Calculated properties

amorphous InGaZnO4 (cooled at 270 K/ps), O atom (bonded to 3 In and 1 Ga; 2.60 Å from the defect) at interstitial H (charge -1; as H on metal; nearest metals Ga at 1.7 Å, Ga at 1.8 Å, Ga at 2.5 Å, In at 2.8 Å and Ga at 3.2 Å) / r2SCAN (remark: such values missed their lab check; a learned potential made the glass; usually not the lowest form at this charge; includes a lasting rearrangement of the glass) / electric quadrupole coupling constant C_Q of the O-17 nucleus: -2.52 MHz / EFG asymmetry parameter η: 0.81